First-principles data

formula, symmetry, case, theory, remark, vacancy trapping energy of interstitial fluorine neglecting zero-point energy (positive when trapping is favorable) [eV], "F–vacancy binding energy (relative to interstitial F, positive for attraction, with r2SCAN ZPE correction) [eV]"
Os, "P63/mmc, #194", "F–vacancy complex, F next to 3 Os", PBEsol on rescaled r²SCAN geometries, not checked against measurements, 5.57, 5.62